First-principles data

Task: estimate the RPBE//rev-vdW-DF2 result for the fragmentation of adsorbed Al(CH3)I into AlI and CH3 adspecies on Al-terminated Al3Ti(110) (remark: this method puts whole depositions too far uphill).
Answer: reaction energy (each species adsorbed separately) 0.39 eV

Task: estimate the PBEsol ΔSCF on r²SCAN+rVV10 geometries result for a Cl atom (in BCl; bonded to B) of reacted BCl3 (split into BCl (on Co) and 2 × Cl (on Co)) on clean Co(0001) surface (coverage 1.19 per nm²) (remark: its lab check passed, but had no case like this; other products may be lower).
Answer: core-level Cl 2p3/2 binding energy (from the Fermi level, calibrated to one measured line) 199.06 eV

Task: estimate the HSE06 on r²SCAN geometries result for an O atom (bonded to 4 Zn; 2.83 Å from the defect) at an O vacancy holding one H (charge -1; as H on metal; the missing O was bonded to 4 Zn; nearest metals Zn at 1.7 Å, Zn at 2.1 Å, Zn at 2.2 Å, Zn at 2.7 Å and Ga at 3.1 Å) in amorphous gallium zinc oxide with an atomic Ga:Zn ratio of 1:5 (remark: such values missed their lab check; a learned potential made the glass; it may ionize in a larger cell; metals trap two of the electrons, and in HSE06 such forms are almost never as stable as charge +1).
Answer: quadrupole coupling C_Q of ¹⁷O 5.07 MHz

Q: What does B2GP-PLYP-D3(BJ)//ωB97X-D3(BJ) give for the FNO⁺ (weakly bound adduct) + O + 2e⁻ channel in electron-impact ionization of gas-phase FNO2 (remark: not checked against measurements)?
A: The thermochemical threshold energy at 0 K is 14.55 eV.

Q: What does r²SCAN ΔSCF on r²SCAN+rVV10 geometries give for a C atom (in C4H4S; bonded to H and 2 C, and to Al and Ru of the surface) of reacted thiophene (rearranged) on bare RuAl(110) (coverage 1.00 per nm²) (remark: its lab check passed, but had no case like this; other products may be lower)?
A: The core-level C 1s binding energy (from the Fermi level, calibrated to one measured line) is 284.53 eV.

Q: What does scalar-relativistic LDA give for a free pair of neutral selenium and platinum atoms (lowest electronic state found, classical scattering by the repulsive part of the potential, by centre-of-mass energy) (remark: not checked against measurements)?
A: The momentum-transfer cross section (at 100 eV) is 4.69 Å², the momentum-transfer cross section (at 300 eV) is 3.14 Å², the momentum-transfer cross section (at 1000 eV) is 1.80 Å² and the momentum-transfer cross section (at 3000 eV) is 0.997 Å².

Task: estimate the rev-vdW-DF2 result for PF3 adsorbed on Ru/Si-terminated CsCl-type RuSi(110).
Answer: shortest bond from adsorbate P to surface Ru 2.21 Å and F-P bond length within the adsorbate 1.58 Å

Q: What does r²SCAN molecular dynamics give for the recoil ejection of OH from the surface of 4H-SiC(0001), with one OH on each top Si atom (kick along the outward normal to the group OH as a whole, which has 1 O-Si bond to the surface and whose O lies 0.41 Å below the highest atom, 0.98 nm² cell at 0 K, one trajectory after a recoil of 6.957 eV)?
A: The rise of the OH (at 6.34 fs) is 0.53 Å, the rise of the OH (at 13.87 fs) is 1.05 Å, the rise of the OH (at 22.73 fs) is 1.53 Å, the rise of the OH (at 33.23 fs) is 2.00 Å, the rise of the OH (at 46.73 fs) is 2.52 Å and the rise of the OH (at 61.73 fs) is 3.04 Å.

Task: estimate the RPBE//rev-vdW-DF2 result for CH2CCHCCH(ads) on Al-terminated CuAl2(001), θ phase (remark: the same calculation in rev-vdW-DF2 missed its lab check on binding energies).
Answer: harmonic free energy of adsorption at 10 Pa (200 °C) -0.86 eV, harmonic free energy of adsorption at 10 Pa (300 °C) -0.54 eV and harmonic free energy of adsorption at 10 Pa (400 °C) -0.21 eV

Task: estimate the r²SCAN + a Boltzmann size-effect model result for MgPd5P (space group P4/mmm) ((100) top surface, current in that plane and perpendicular to [010], single crystal with fully diffuse surfaces) (remark: not checked against measurements; its bulk resistivity comes from a calculation that missed its lab check).
Answer: thin-film resistivity at 295 K (5 nm thick) 15.3 μΩ cm, thin-film resistivity at 295 K (10 nm thick) 12.2 μΩ cm and thin-film resistivity at 295 K (20 nm thick) 10.5 μΩ cm

Q: What does HSE give for La3Pd5Si (space group Imma) (r2SCAN structure, axes a < c < b)?
A: The ballistic conductance per area (across the (111) plane) is 0.252 ×10¹⁵ S/m².

Task: estimate the r²SCAN result for an O atom (bonded to 2 Ga and 2 Zn; 3.93 Å from the defect) at an O vacancy (charge +2; the missing O was bonded to 2 In and 2 Zn; nearest metals In at 2.4 Å, Zn at 2.4 Å, Zn at 2.5 Å, In at 2.7 Å and Ga at 3.4 Å) in InGaZnO4 (amorphous, low density, 5.24 g/cm³) (remark: not checked against measurements; a learned potential made the glass; without the cell's charged background, about 0.2 eV higher per unit of positive charge; with the core hole its sign may differ).
Answer: initial-state O 1s binding-energy shift (relative to its element's mean in the defect-free film) 0.69 eV and initial-state O 1s binding-energy shift (relative to the same atom without the defect) 0.01 eV

Q: What does rev-vdW-DF2 give for Ru(PhEt)(chd) adsorbed on Ru(0001) precovered with 10.1 H per nm² (1.59 nm² cell, PhEt: ethylbenzene, chd: 1,3-cyclohexadiene) (remark: this method missed its lab check on clean surfaces; the search may have missed a lower arrangement of the layer)?
A: The adsorption energy (negative if bound) is -1.58 eV and the change in adsorption energy from the clean surface (positive if weaker) is 0.36 eV.

Task: estimate the r²SCAN+rVV10 result for a stack of MoS2, MoS2 and WS2 (bottom to top) in AbA BcB CaC stacking (sites lettered from the bottom, anions in capitals, strained to a common lattice) (remark: not checked against measurements).
Answer: electron transfer upward from layer 1 to layer 2 1.68 ×10¹² cm⁻² and electron transfer upward from layer 2 to layer 3 0.77 ×10¹² cm⁻²

Q: What does ωB97M-V//ωB97X-D3(BJ) give for the CoF2⁻ + Cl dissociation channel of isolated CoF2Cl⁻ (remark: not checked against measurements)?
A: The dissociation energy at 0 K is 4.07 eV.

Task: estimate the B3LYP-D4/C-PCM with no outer waters result for the aqueous [Ti(C2H3O2)(OH)3(H2O)] complex (distorted octahedral, singlet, ligand bound by 2 carboxyl O; ligand, in any protonation state: acetate).
Answer: highest harmonic wavenumber 3830 cm-1